DFT results

[G0W0 from r²SCAN] Mn₅NiSi₆ in P2₁, start: r²SCAN: G0W0 quasiparticle lifetime of electrons 2 eV above the Fermi level = 5.0 fs, inelastic mean free path (IMFP) of 2 eV electrons from G₀W₀ = 0.9 nm, τ_h at 2 eV (G₀W₀) = 4.6 fs, hole IMFP at 2 eV (G0W0) = 0.4 nm, inelastic mean free path (IMFP) of 5 eV electrons from G₀W₀ = 0.7 nm, G₀W₀ majority-to-minority electron IMFP ratio λ↑/λ↓ at 2 eV = 8.6